DFT results

r2SCAN meta-GGA gives BaBeSiO4 [Cm, no. 8] a bulk modulus of 96 GPa.

r²SCAN+rVV10 gives LuInO3 [P63cm] a bulk modulus of 170 GPa.

r²SCAN+D4 predicts that ScZrTe4 [P2/m, no. 10] has a bulk modulus of 28 GPa.

r2SCAN meta-GGA predicts that NiGe2 (nickel digermanide) [Cmce, no. 64] has a bulk modulus of 124 GPa.

r2SCAN meta-GGA predicts that praseodymium gallium garnet (Pr3Ga5O12) has a bulk modulus of 168 GPa.

r2SCAN meta-GGA gives Gd3Rh2Tl3 [P-62m, no. 189] a bulk modulus of 79 GPa.

r²SCAN+rVV10 gives MgB12 (magnesium dodecaboride) [Fm-3m, no. 225] a bulk modulus of 210 GPa.

r2SCAN meta-GGA predicts that TiNb4C4 [C2/m, no. 12] has a bulk modulus of 244 GPa.

r2SCAN meta-GGA gives Ca3Ag3Ga8 [Immm, no. 71] a bulk modulus of 69 GPa.

DFT (PBEsol) predicts that AgCd2AlS4 [I-42m, no. 121] has a bulk modulus of 67 GPa.

r²SCAN+rVV10 predicts that BaHCl3 [P21/m, no. 11] has a bulk modulus of 10 GPa.

r2SCAN meta-GGA predicts that stannite copper zinc germanium selenide [I-42m, no. 121] has a bulk modulus of 68 GPa.

r2SCAN meta-GGA gives La2Pd6P3 [P-62m, no. 189] a bulk modulus of 129 GPa.

r2SCAN meta-GGA gives Mg2Ag3Ga [Cmmm, no. 65] a bulk modulus of 74 GPa.

r²SCAN+rVV10 predicts that Dy3Au4Zn2 [Pnma, no. 62] has a bulk modulus of 105 GPa.

r2SCAN meta-GGA predicts that LaAl11 [I41/amd] has a bulk modulus of 81 GPa.